Simulation summary

Compound & Space group & System & Method & Remark & Result & experiment \\
\hline
(1 1 0)-oriented PbTl$_{5}$ surface & Cmmm, No. 65 & - & r2SCAN meta-GGA & - & work function 3.62 eV & - \\
Bi2MnScO6 & C2/c & - & HSE06 hybrid DFT & - & computed band gap 3.43 eV & - \\
Hf$_{2}$MnMgO$_{6}$ & R3, No. 146 & - & r²SCAN+U & - & largest atomic moment 4.22 μB; magnetisation 0.00 T; lead of parallel spins over the best other order -3 meV per magnetic atom & - \\
AgC$_{2}$O$_{2}$ & P2$_{1}$/c, No. 14 & - & r²SCAN+rVV10 & - & volume 11.8 Å³/atom & - \\
Ti$_{3}$Zr$_{12}$AuPb$_{16}$O$_{48}$ & P1, No. 1 & - & HSE06 hybrid DFT & - & computed band gap 1.87 eV & - \\
CuK$_{5}$O$_{2}$S & P4/mmm, No. 123 & - & r²SCAN+rVV10 & - & bulk modulus 30 GPa & - \\
Co$_{2}$LaGeC & Cmcm, No. 63 & - & r2SCAN meta-GGA & - & net magnetic moment 0.00 μB/atom & - \\
W3NiB3 & Cmcm & (113) surface & the study of adsorption in HSE06+D4 (starting from r²SCAN's structures) & - & adsorption energy of H by HSE06+D4 -1.029 eV & - \\
HfRhGe2 & Pbam & - & r2SCAN meta-GGA & - & bulk modulus 166 GPa & - \\
FeMo$_{16}$W$_{15}$ & F$\bar{4}$3m, No. 216 & Fe at infinite dilution & DFT (PBEsol) & with the Fe on Mo & heat of solution of the dopant 0.72 eV; heat of solution of the dopant at saturation 0.83 eV; change of volume by one atom of the dopant -3.3 Å³; binding energy of the dopant with a vacancy -0.02 eV & - \\
Mn$_{2}$La$_{2}$Si$_{2}$N & C2/m, No. 12 & - & r2SCAN meta-GGA & - & largest atomic moment 3.02 μB; magnetisation 0.00 T; size of the spin polarisation at Fermi level 0.00 %; lead of parallel spins over the best other order -138 meV per magnetic atom & - \\
pseudocubic Si$_{3}$P$_{4}$ & P$\bar{4}$3m, No. 215 & - & r²SCAN+rVV10 & - & shear modulus 62 GPa; Young's modulus 148 GPa & - \\
Zn$_{2}$CdTeSe$_{2}$ & Cmc2$_{1}$, No. 36 & - & r²SCAN+rVV10 & - & density 5.61 g/cm³; energy above competing phases 31 meV/atom; cohesive energy 2.78 eV/atom & - \\
SbTe$_{3}$ & P4/mmm, No. 123 & - & r²SCAN+rVV10, with faces that a learned potential relaxed and DFT didn't & - & formation energy of a 5 nm particle, from slabs that a learned potential relaxed and DFT didn't 0.118 eV per atom & - \\
scrutinyite (lead(IV) oxide) & - & - & r²SCAN+rVV10 & - & net magnetic moment 0.00 μB/atom & - \\
RhBO$_{3}$ & R$\bar{3}$c, No. 167 & - & HSE06 with spin-orbit coupling where it matters, at 300 K & - & density-of-states mass of the electrons in HSE06 3.65 mₑ & - \\
SnBeAg$_{2}$S$_{4}$ & I$\bar{4}$, No. 82 & - & HSE06 with spin-orbit coupling where it matters, averaged at 300 K, over all directions & - & mean hole mass in HSE06 1.14 mₑ & - \\
BiSn$_{16}$Cd$_{8}$Be$_{8}$P$_{31}$ & P1, No. 1 & - & r²SCANh & - & computed band gap with spin-orbit coupling 1.36 eV; density 4.62 g/cm³; energy above competing phases 43 meV/atom & - \\
BiAlO3 & Pcca & - & r²SCAN+rVV10 & - & density 7.15 g/cm³; energy above competing phases 48 meV/atom; cohesive energy 5.27 eV/atom & BiAlO3 (perovskite, R3c): density = 8.201 g/cm³ (from unit-cell volume) \\
Mo$_{3}$WIn$_{17}$O$_{36}$ & P1, No. 1 & - & r2SCAN meta-GGA & - & largest atomic moment 0.47 μB; magnetisation 0.00 T; lead of parallel spins over the best other order -1 meV per magnetic atom & - \\
MgRu2O6 & P42/mnm & interstitial O & r2SCAN meta-GGA & - & binding energy of one added O atom -1.99 eV; volume that one added O atom takes up 7.0 Å³; change of the cell's net moment with one O atom added 0.00 μB & - \\
ilmenite-type MnMgO$_{3}$ & - & - & a search for hops corrected in HSE06 (with a learned potential, which alone relaxed some or all structures) & - & migration barrier for O by vacancies along the easiest path, by HSE06 1.37 eV & - \\
V$_{5}$Sb$_{4}$ & I4/m, No. 87 & - & r2SCAN meta-GGA & - & elongation of the equilibrium shape 1.99; flatness of the equilibrium shape 1; share of the equilibrium shape on its main form of face 71 %; mean surface energy of the equilibrium shape 0.70 J/m²; formation energy of a 5 nm particle -0.081 eV per atom; sphericity of the equilibrium shape 0.83 & - \\
Ni$_{5}$SrAs$_{3}$ & Cmcm, No. 63 & - & r2SCAN meta-GGA & - & shear modulus 56 GPa; Young's modulus 148 GPa & - \\